Formula & System & Functional & Remark & Result \\
\hline
gaseous Ge(CF3)⁻ & triplet, anion of: (trifluoromethyl)germanium & ωB97X-D3(BJ) & - & Ge Hirshfeld charge -0.54 e; Hirshfeld partial charge of the trifluoromethyl (CF₃) ligand -0.46 e; integrated spin density on the Ge atom (Hirshfeld partitioning) 1.80; spin population on CF₃ (Hirshfeld) 0.20 \\
gaseous GeMe3Cl⁻ & doublet, in loosely held pieces, anion of: chlorotrimethylgermane & ωB97X-D3(BJ) & the ion is at best metastable & Ge Hirshfeld charge 0.22 e; Cl Hirshfeld charge -0.75 e; integrated spin density on the Ge atom (Hirshfeld partitioning) 0.71; integrated spin density on the Cl atom (Hirshfeld partitioning) 0.00 \\
gaseous GeH3(OH) & name: hydroxygermane & ωB97X-D3(BJ) & - & Ge Hirshfeld charge 0.37 e; lowest Hirshfeld charge of any monatomic H ligand on the Ge centre -0.06 e; highest Hirshfeld charge on a terminal H atom bonded to the central Ge -0.05 e; Hirshfeld charge on the hydroxyl group -0.19 e \\
gaseous GeCl2(OMe)⁻ & singlet, anion of: dichloro(methoxo)germanium & ωB97X-D3(BJ) & - & Ge Hirshfeld charge 0.11 e; partial charge per Cl atom (Hirshfeld) -0.37 e; sum of Hirshfeld atomic charges over the OCH3 ligand -0.36 e \\
gaseous GeMe3(NHtBu) & name: (tert-butylamino)trimethylgermane & ωB97X-D3(BJ) & - & Ge Hirshfeld charge 0.43 e; Hirshfeld charge on each CH3 ligand -0.10 e; Hirshfeld charge on the tert-butylamido ligand -0.14 e \\
gaseous GeCl(NH2)2⁺ & singlet, cation of: diamidochlorogermanium & ωB97X-D3(BJ) & - & Ge Hirshfeld charge 0.74 e; Cl Hirshfeld charge 0.04 e; partial charge carried by each NH₂ moiety in the Hirshfeld scheme 0.11 e \\
gaseous GeH2(PMe3) & name: dihydrido(trimethylphosphine)germanium & ωB97X-D3(BJ) & - & Ge Hirshfeld charge -0.13 e; net Hirshfeld charge on each monatomic H ligand of the central Ge -0.11 e; Hirshfeld charge on the trimethylphosphine ligand 0.35 e \\
gaseous GeF(OH)2⁺ & singlet, cation of: fluorodihydroxogermanium & ωB97X-D3(BJ) & - & Ge Hirshfeld charge 1.02 e; F Hirshfeld charge -0.12 e; Hirshfeld partial charge of each hydroxide ligand 0.05 e \\
gaseous GeCl4(NHMe2)⁻ & doublet, anion of: tetrachloro(dimethylamine)germanium & ωB97X-D3(BJ) & - & Ge Hirshfeld charge 0.25 e; minimum Hirshfeld charge on a single Cl atom -0.37 e; highest q$_{Hirshfeld}$ among the Cl atoms -0.25 e; Hirshfeld charge on the dimethylamine ligand 0.03 e; integrated spin density on the Ge atom (Hirshfeld partitioning) 0.38; lowest Hirshfeld spin population on a single Cl atom 0.04 \\
gaseous GeH(SiH3)⁻ & doublet, anion of: hydrido(silyl)germanium & ωB97X-D3(BJ) & - & Ge Hirshfeld charge -0.46 e; charge from Hirshfeld population analysis on the lone H bound to the central Ge -0.15 e; Hirshfeld charge of the silyl group -0.38 e; integrated spin density on the Ge atom (Hirshfeld partitioning) 0.82; Hirshfeld spin population of the monatomic H ligand on the central Ge 0.03; Hirshfeld-partitioned spin population of the silyl substituent 0.15 \\
gaseous GeCl2(OH2) & name: aquadichlorogermanium & ωB97X-D3(BJ) & - & Ge Hirshfeld charge 0.30 e; partial charge per Cl atom (Hirshfeld) -0.24 e; Hirshfeld charge on the aqua ligand 0.18 e \\
gaseous GeH2(iPr)⁻ & singlet, anion of: dihydrido(isopropyl)germanium & ωB97X-D3(BJ) & - & Ge Hirshfeld charge -0.31 e; net Hirshfeld charge on each monatomic H ligand of the central Ge -0.16 e; Hirshfeld (stockholder) charge of the propan-2-yl group -0.37 e \\